La₃N₃Pd₂Si₂ (I4/mmm, #139)
functional: r²SCAN
resistivity times mean free path along worst axis: 41.5 ×10⁻¹⁶ Ω m²

Ba3BiRuIrO9 (Cc)
functional: r²SCAN
nearest neighbours (Ru–O): 1.92 Å
nearest neighbours (Ir–O): 1.99 Å
nearest neighbours (Bi–O): 2.22 Å
nearest neighbours (Ba–O): 2.73 Å

Be₂CuGaTe₄ (I4̄2m, #121)
functional: r2SCAN+rVV10
bulk modulus: 60 GPa

At₂Cs₅H₃ (C2/m, #12)
functional: r2SCAN+rVV10 shifted to the HSE06 gap
refractive index at long wavelengths: 1.73
electronic permittivity: 3.00
refractive index at 589 nm: 1.78
birefringence at long wavelengths: 0.010
birefringence at 589 nm: 0.012
Abbe number: 20